{"formula": "cubic tin(IV) oxide", "sg": "Pa-3, no. 205", "case": "tantalum at the tin position, 1 in 8", "xc": "PBEsol", "substitutional energy [eV]": -2.9}
{"formula": "Bi₂Sr₄O", "sg": "P2₁/m, no. 11", "case": "neutral bismuth self-interstitial, 28-atom cell", "xc": "r²SCAN+D3(BJ)-ATM", "total spin moment m_s of the cell [μB]": 1, "largest atomic spin magnetic moment [μB]": 0.204}
{"formula": "Mg2Zn2Al", "sg": "P4/mbm", "case": "(100) surface, 6.6 Å film", "xc": "HSEsol", "computed band-gap energy [eV]": 0.0}
{"formula": "MgZn2S2Se", "sg": "Imm2", "case": "(100) surface, 11.7 Å film", "xc": "HSEsol", "computed band-gap energy [eV]": 3.3}